{"formula": "SiBr(CH3)3 adsorbed on W(110)", "xc": "optB88-vdW//rev-vdW-DF2", "remark": "the same calculation in rev-vdW-DF2 missed its lab check on binding energies", "ΔG_ads (harmonic approximation, 200 °C, 10 Pa) [eV]": 0.36, "ΔG_ads (harmonic approximation, 300 °C, 10 Pa) [eV]": 0.60, "ΔG_ads (harmonic approximation, 400 °C, 10 Pa) [eV]": 0.83}
{"formula": "InGaZnO4 (R3m) containing 1.4×10²¹ cm⁻³ of Ta_Ga defects (11.1% of Ga sites)", "case": "crystal with separate Ga and Zn layers, neutral dopants in a periodic supercell, undoped r2SCAN lattice parameters, without SOC", "xc": "LAK on r2SCAN geometries", "remark": "not checked against measurements", "mean energy of the second-lowest Ta d level in the conduction band (above the valence band edge) [eV]": 4.47, "bottom of the second-lowest Ta d level in the conduction band (above the valence band edge) [eV]": 4.15, "top of the second-lowest Ta d level in the conduction band (above the valence band edge) [eV]": 4.88, "filling of the second-lowest Ta d level in the conduction band [%]": 0.0, "share on Ta of the second-lowest Ta d level in the conduction band [%]": 61}
{"formula": "a Si vacancy near the interface of SiO2 on the polar faces of 4H-SiC (model 4)", "case": "3.8 Å into the 4H-SiC from interface 2, the C face, (000-1), of 4H-SiC against SiO2, at a site bonded to 4 C, Fermi level at the VBM of 4H-SiC, against Si", "xc": "HISS", "remark": "one site in one model; the defect moves or rebonds away from this site; not checked against measurements", "formation energy for a defect charge of +2 [eV]": 4.30, "formation energy for a defect charge of +1 [eV]": 5.74, "formation energy for a defect charge of 0 [eV]": 7.97}
{"formula": "In-N bond breaking by HF(aq) in InN modeled as an In(OH)2(H2O)-NH2 cluster", "case": "3 added explicit waters, c(etchant) = 1 mol/L, via initial addition of the new group to the metal", "xc": "B3LYP-D4/C-PCM", "remark": "this method missed its lab check; the metal has fewer neighbors than in many solids, so may react far more easily than its film; the metal may hold too few waters; ωB97M-V's barriers on metals are below measured ones", "Gibbs free energy rise ΔG (25 °C, between the two barrier-defining points of ωB97M-V) [kJ/mol]": 51.2}
{"formula": "the gas-phase ion-pair formation e⁻ + BBr → B⁺ + Br⁻ + e⁻", "xc": "ωB97M-V//ωB97X-D3(BJ)", "remark": "not checked against measurements", "minimum energy thermochemically required for the reaction at 0 K [eV]": 9.39}
{"formula": "Ca-doped InGaZnO4 (R3m, 6.25% of Zn sites, 7.7×10²⁰ cm⁻³)", "case": "crystal with separate Ga and Zn layers, neutral dopants in a periodic supercell, undoped r2SCAN lattice parameters, without SOC", "xc": "TASK on r2SCAN geometries", "remark": "not checked against measurements", "impurity potential seen by electrons 1.09 eV from EC at a crystal momentum transfer of 0.60 Å⁻¹ (rms matrix element × V_cell) [eV Å³]": 34}
{"formula": "gaseous BH(NH3)", "case": "name: amminehydridoboron", "xc": "ωB97X-D3(BJ)", "remark": "a ground state's spin is unsure", "Hirshfeld charge on B [e]": -0.27, "Hirshfeld (stockholder) charge of the terminal H directly attached to the central B [e]": -0.11, "sum of Hirshfeld atomic charges over the NH3 ligand [e]": 0.38}
{"formula": "β-Si3N4", "case": "Au replacing Si (Au_Si), charge state -3, off-center Au, free-carrier scattering neglected, defect concentration 1×10²⁰ cm⁻³, 300 K, RTA", "xc": "HSE06 (partly with r2SCAN force constants) + T-matrix and Boltzmann transport", "remark": "the same calculation in r2SCAN missed its lab check on dopants that give free carriers; the defect's scattering is probably a little low; this method makes the pure crystal's conductivity far too high", "frequency up to which the spectral thermal conductivity integrates to 50% of κ_lat [THz]": 4.9, "phonon MFP at 50% thermal conductivity accumulation [nm]": 45}